Calculated properties

Rb2SnMg2Te4 (space group No. 12) | DFT-LDA | calculated E_g (direct): 1.297 eV
AgAuCd2Ga2Te6 (space group P1) | r2SCAN meta-GGA | highest Gamma-point phonon wavenumber of the calculated cell: 215.7 cm-1 | ΔE_mix vs. Cm AgCdGaTe3 and Cm AuCdGaTe3: 1.061 meV per atom
TiGe3C4 (space group No. 156) | DFT (PBEsol) | C13: 75.92 GPa | C33: 382.7 GPa | C44: 60.85 GPa | Hill-averaged Poisson ratio: 0.267 | longitudinal sound speed in the polycrystalline material: 7.604 km/s | shear sound speed (polycrystalline): 4.289 km/s
Al4GeO8 (space group C2/m) | r2SCAN meta-GGA | volume per atom: 10 Å3/atom
AgGaTe2 (space group I-42d) | HISS | calculated E_g (direct): 1.637 eV [measured: band gap = 1.32 eV (chalcopyrite, 298 K, direct)]
ScHfIrPd (space group No. 216) | r2SCAN meta-GGA | electronic density of states near the Fermi level (within about 0.2 eV): 0.597 states/eV per atom | Fermi velocity averaged over the Fermi surface: 4.886 10⁵ m/s | free-carrier plasma energy averaged over all directions: 4.988 eV | ρ_0λ averaged over transport directions: 11.31 10⁻¹⁶ Ω m²
CdB2GeO6 (space group R-3) | r2SCAN meta-GGA | electron band mass: 0.48 m0
Ru3TiAl2 (space group P-3m1) | BEEF-vdW | volume per atom: 14 Å3/atom
ZnPbP2 (space group No. 122) | WC | C44: 42.09 GPa | Hill-averaged Poisson ratio: 0.288 | longitudinal sound speed in the polycrystalline material: 4.332 km/s | shear sound speed (polycrystalline): 2.363 km/s | Debye temperature from elastic constants: 272.9 K
MoPt2Ni2 (space group C2/m) | HSE06 hybrid DFT | Debye temperature from elastic constants: 370.9 K
SrNiCu2 (space group No. 166) | DFT (PBEsol) | volume per atom: 19 Å3/atom
SnZn3Se2STe (space group No. 8) | DFT (PBEsol) | softest optical mode frequency at q = 0 (negative if unstable): 58.45 cm-1 | mean electronic dielectric constant ε_∞: 10.11 | static refractive index n(0) averaged over directions: 3.180
HfCu2 (space group No. 191) | TM | calculated energy band gap: 0.0 eV
Ca2SnS4 (space group No. 55) | DFT-LDA | volume per atom: 22 Å3/atom
MoSSe (space group No. 8), +1.5% biaxial strain in the (100) plane | GFN1-xTB (tight binding) (remark: doubtful: it relaxed to a cell whose proportions differ from the given one's by over 8%) | total energy per atom referenced to zero strain: 4.459 meV per atom | mean in-plane normal stress in the tension-positive convention: 2.463 GPa
BaSrAg2S2Se (space group No. 8) | vdW-DF3-opt2 | electron band mass: 0.24 m0
In4Te3N (space group No. 221) | HSE06 hybrid DFT | calculated energy band gap: 0.0 eV
HfPt2Si2 (space group No. 139), on the lattice of HfNi2Si2 | r2SCAN meta-GGA | calculated energy band gap: 0.0 eV
Ba2Sr2Zn (space group P4/mmm) | r2SCAN meta-GGA | electronic density of states near the Fermi level (within about 0.2 eV): 1.228 states/eV per atom | free-carrier plasma energy averaged over all directions: 2.254 eV | intraband plasma frequency ω_p (E ∥ ab): 2.194 eV | intraband plasma frequency ω_p (E ∥ c): 2.369 eV | ρ_0λ averaged over transport directions: 31.82 10⁻¹⁶ Ω m² | bulk resistivity × MFP, basal plane: 35.62 10⁻¹⁶ Ω m²
SrCu2P (space group No. 119) | r²SCAN+rVV10 | electronic density of states near the Fermi level (within about 0.2 eV): 0.467 states/eV per atom | Fermi velocity averaged over the Fermi surface: 4.026 10⁵ m/s
LiCdPO4 (space group I-4) | G0W0+BSE | E_B of the lowest-lying direct exciton: 1.266 eV | optical gap (lowest bright exciton): 5.712 eV | refractive index at 589 nm including excitonic effects: 1.648
Rb3AgMg4Sb4 (space group No. 107) | DFT-LDA (remark: doubtful: it includes the strain energy of another functional's geometry) | ΔE_mix vs. P4/nmm RbMgSb and P4/nmm AgMgSb: 57.49 meV per atom
ordered Al0.5Ga0.5O (space group No. 9) | WC (remark: doubtful: it includes the strain energy of another functional's geometry) | ΔE_mix vs. Imm2 GaO and Imm2 AlO: -48.40 meV per atom
In4Ga2P3As3 (space group No. 156) | DFT (PBEsol) | shear modulus (VRH average): 31.96 GPa | Young's modulus (Voigt–Reuss–Hill average): 82.13 GPa | C11: 110.8 GPa | C12: 42.76 GPa | C13: 35.51 GPa | C33: 124.2 GPa